DFT results

According to HSE06, the (11-20) surface of ordered Cd0.6Hg0.4Se (R3m) (6.5 Å thick) has a calculated band gap of 1.87 eV.

At the HSE06 level, the (11-20) surface of SrOs2O6 (P-31m) (10.6 Å film) (remark: doubtful: the cells may differ in a second way, such as a distortion that only some of them made, so their differences needn't come from the stated change) shows a calculated band gap of 0.34 eV.

At the r2SCAN level, ordered Cd0.75Zn0.25Te (Pmc2_1) shows a calculated band gap of 1.28 eV.

According to HSE06, the (100) surface of Mg4NiO5 (C2/m) (4.3 Å thick) has a calculated band gap of 0.00 eV.

According to r2SCANh, Ag2InAsSe4 (Aem2) has a calculated band gap of 1.83 eV.

According to PBEsol, the (110) surface of WCu4Al3 (P4/mmm) (9.7 Å thick) has a calculated band gap of 0.00 eV.

According to HISS, the (100) surface of La2YNi (Pnma) (10.4 Å film) has a calculated band gap of 0.00 eV.

At the HSE06+D3 level, AlIn4GaSe6 (Cm) shows a calculated band gap of 1.56 eV.

According to HSE06, the (110) surface of Ir3Co4Pt (P4mm) (9.3 Å thick) has a calculated band gap of 0.00 eV.

At the r2SCAN level, the (001) surface of ErVO4 (I4_1/a) (8.3 Å thick) (remark: doubtful) shows a calculated band gap of 2.67 eV.

According to HSE12s, the (100) surface of K2NaTiOF5 (I4mm) (5.9 Å thick) has a calculated band gap of 6.69 eV.

According to HSE06, In5SnSb3Te (P1) has a calculated band gap of 0.22 eV.

According to LDA, the (11-20) surface of Zr4GaPN2 (P-6m2) (5.0 Å thick) has a calculated band gap of 0.00 eV.

According to r2SCAN+D3(BJ), ZrSSe (Cm) has a calculated band gap of 0.85 eV. Experiment gives ZrSSe (P-3m1) a band gap of 1.46 eV (single crystal, n-type, approximate).

According to BEEF-vdW, a (10-10) thin film of Sc3IrGa2Al3 (approximately 12 Å thick, indexed in the ordered unit cell, with In on the outermost Ga sites) has a calculated band gap of 0.00 eV.

According to HISS, a two-dimensional structure of NbMoSe3Te (Pmn2_1) (2-layer-thick film) has a calculated band gap of 0.00 eV.

At the HSE06 level, Ga7BIn4P8As4 (Fmm2) shows a calculated band gap of 1.47 eV.

At the r2SCAN level, the (001) surface of V4AgTe8 (F-43m) (5.4 Å thick) shows a calculated band gap of 0.00 eV.

According to HSE06, rock-salt TmAs (Fm-3m) has a calculated band gap of 0.00 eV.

According to r2SCAN, a (0001) film of CrCo3 (about 8 Å thick, with Ni for the outermost Co) has a calculated band gap of 0.00 eV.

According to HISS, SrMn2F6 (P-31m) has a calculated band gap of 5.74 eV.

According to HSE06, Pb2SnMgTeS3 (P-1) has a calculated band gap of 0.81 eV.

According to HISS, the (100) surface of K3OBr (P4/mbm) (14.5 Å thick) has a calculated band gap of 2.00 eV.

According to PBEsol+DMFT, the (100) surface of BaRuIrAs2 (I-4m2) (8.2 Å thick) has a calculated band gap of 0.00 eV.